First-principles data

The reaction SiH4(g) + H* → SiH3* + H2(g) (exchange with a surface group; the molecule's Si atom gives one of its own H atoms to the leaving group, and takes the surface's) at a surface Si atom on H-covered Si(111) (1.15 nm² cell) was studied in r2SCAN+rVV10, where its Si–Si distance for the bond formed in the reaction, in the product equals 2.34 Å and its length of the newly formed Si-H bond in the product equals 1.49 Å.
Within r2SCAN, an O atom (bonded to 3 In; 3.08 Å from the defect) at interstitial H (charge +1; as a hydroxyl; nearest metals Ga at 2.5 Å, In at 2.8 Å, In at 2.9 Å, In at 3.0 Å and In at 3.0 Å) in low-density a-InGaZnO$_{4}$ model with ρ = 4.75 g·cm⁻³ (remark: not checked against measurements; a learned potential made the glass; includes a lasting rearrangement of the glass; without the cell's charged background, about 0.2 eV higher per unit of positive charge; with the core hole its sign may differ) is found to have an initial-state oxygen 1s core-electron binding energy minus its mean value in the film without defects of -0.06 eV and an O 1s binding energy shift without final-state effects, relative to the same atom in the absence of the defect of 0.53 eV.
Within HSE06, a pair made of substitutional fluorine on the oxygen site and the fluorine interstitial in quartz (silicon(IV) oxide) (space group #154) (most favourable atomic arrangement for each defect charge) (remark: not checked against measurements) is found to have a minimum principal component of the elastic dipole tensor for q = 0 (positive = expansive) of 1.7 eV, an intermediate eigenvalue of the elastic dipole tensor in charge state 0 (positive for lattice expansion) of 6.8 eV and a largest eigenvalue of the defect force-dipole tensor at charge 0 (positive when the defect expands the lattice) of 11.3 eV.
Within r2SCAN+rVV10, a freestanding (111)-oriented HfO$_{2}$ thin film 5 cation layers thick, cut from the ferroelectric orthorhombic Pca2_1 phase (polar c axis, -3% in-plane biaxial strain, unpassivated, face labels refer to the polarization before relaxation) (remark: not checked against measurements; the film left that phase as it relaxed, and what it became depends on the search) is found to have a surface excess stress per side of the slab, parallel to the 6.89 Å cell axis (negative if compressive) of 9.18 N/m, a surface excess stress per side of the slab, at right angles to the 6.89 Å cell axis (negative if compressive) of 14.05 N/m and a per-face excess shear stress magnitude along the 6.89 Å cell vector of 0.71 N/m.